B3LYP-D4/C-PCM with 12 explicit outer waters predicts that [Al(HSO₄)(H₂O)₅]²⁺(aq) (octahedral, singlet, ligand bound by 1 sulfuryl O, protonated at sulfuryl O; ligand, in any protonation state: sulfate) (remark: a species often fell apart among outer waters) has a mean bond length from Al to the ligand's sulfuryl O of 1.904 Å, an average Al–Ow bond distance of 1.909 Å, a number of solute–H···OH₂ hydrogen bonds to the outer waters of 10 and a number of H-bonds accepted from outer-shell waters of 1.
B3LYP-D4/C-PCM with 12 explicit outer waters predicts that [Al(CH₃O₃S)(H₂O)₅]²⁺(aq) (octahedral, singlet, ligand bound by 1 sulfuryl O; ligand, in any protonation state: methanesulfonate) has a mean bond length from Al to the ligand's sulfuryl O of 1.893 Å, an average Al–Ow bond distance of 1.911 Å, a number of solute–H···OH₂ hydrogen bonds to the outer waters of 9 and a number of H-bonds accepted from outer-shell waters of 2.